Simulation summary

PaC [Fm-3m] by DFT (r2SCAN) → shear modulus G 85 GPa, Young's modulus E 220 GPa
LuCuO3 [Pnma] by r2SCAN+U → shear modulus G 88 GPa, Young's modulus E 231 GPa
LiSiAsO5 [P-1] by DFT (r2SCAN) → shear modulus G 43 GPa, Young's modulus E 112 GPa
MgNiTiO(PO4)2 [Pnma] by r2SCAN+U → shear modulus G 39 GPa, Young's modulus E 93 GPa
Sc4O5 [I4/m] by DFT (r2SCAN) → shear modulus G 103 GPa, Young's modulus E 258 GPa
AgTaO3 [R-3c] by r2SCAN+rVV10 → shear modulus G 79 GPa, Young's modulus E 210 GPa
MgWO4 [F-43m] by r2SCAN+U → shear modulus G 12 GPa, Young's modulus E 34 GPa
TiO [P-6m2] by r2SCAN+U → shear modulus G 187 GPa, Young's modulus E 448 GPa
NiSnSi2O7 [C2] by r2SCAN+U → shear modulus G 77 GPa, Young's modulus E 200 GPa
Sc3VO [P4/mmm] by DFT (r2SCAN) → shear modulus G 58 GPa, Young's modulus E 145 GPa
TbCuS2 [P21/c] by DFT (r2SCAN) → shear modulus G 46 GPa, Young's modulus E 117 GPa
Zr4P3Te2 [P-3m1] by r2SCAN+D4 → shear modulus G 32 GPa, Young's modulus E 81 GPa